{"compound": "CsPbBr3(100) slab", "space_group": "Cmcm", "system": "6.7 Å thick", "method": "HSE06 hybrid DFT", "ionization energy [eV]": 5.00, "experiment": "CsPbBr3 (Pnma): ionisation energy 5.91 eV (film, UPS)"}
{"compound": "K2NiF4(001) slab", "space_group": "I4/mmm", "system": "19.4 Å thick", "method": "r²SCAN+rVV10", "remark": "not the ground state", "ionization energy [eV]": 4.32}
{"compound": "Tl3SeF(010) slab", "space_group": "P2_1/m", "system": "4.2 Å thick", "method": "DFT (PBEsol)", "ionization energy [eV]": 4.27}
{"compound": "Sb6S4Se2Te3", "system": "sheet", "method": "r2SCAN meta-GGA", "remark": "doubtful", "ionization energy [eV]": 5.08}
{"compound": "GeS2(010) slab", "space_group": "Fdd2", "system": "15.0 Å thick", "method": "HSE06 hybrid DFT", "ionization energy [eV]": 6.98}
{"compound": "BeZnSn2As4(100) slab", "space_group": "I-4", "system": "5.7 Å thick", "method": "DFT (PBEsol)", "ionization energy [eV]": 4.60}
{"compound": "MgTe(100) slab", "space_group": "P4_2/mnm", "system": "7.8 Å thick", "method": "r2SCAN meta-GGA", "ionization energy [eV]": 6.16}
{"compound": "Mg2ZnS2Se(110) slab", "space_group": "Cmc2_1", "system": "12.0 Å thick", "method": "DFT-LDA", "ionization energy [eV]": 6.55}
{"compound": "GeTe(001) slab", "space_group": "P4/m", "system": "9.9 Å thick", "method": "DFT (PBEsol)", "ionization energy [eV]": 4.92}
{"compound": "AlSiO3(10-10) slab", "space_group": "P-31m", "system": "4.1 Å thick", "method": "r²SCAN+D4", "ionization energy [eV]": 5.87}
{"compound": "Ga5AlN3Sb3(010) slab", "space_group": "Cm", "system": "5.6 Å thick", "method": "r²SCAN+D3(BJ)+SOC", "ionization energy [eV]": 5.10}
{"compound": "La3CuO6", "system": "thin film exposing the (110) face, ≈10-Å-thick layer with the outermost O substituted by Se, indices in the ordered crystal's lattice basis", "method": "r2SCAN meta-GGA", "ionization energy [eV]": 5.76}
{"compound": "LiCaGaN2", "space_group": "P21/c", "system": "(010) surface, 10.3 Å film", "method": "DFT (PBEsol)", "ionization energy [eV]": 3.97}
{"compound": "TbSeO3Cl(010) slab", "space_group": "Pnma", "system": "3.5 Å thick", "method": "DFT (PBEsol)", "ionization energy [eV]": 5.15}
{"compound": "SnPt2Se6", "space_group": "P-31m", "system": "two-dimensional (2D) nanosheet, 2-layer stack", "method": "DFT-LDA", "ionization energy [eV]": 5.81}
{"compound": "Mg2Cd2ZnS5", "space_group": "Imm2", "system": "(100) surface, 4.0 Å film", "method": "HSE12s+SOC", "ionization energy [eV]": 6.87}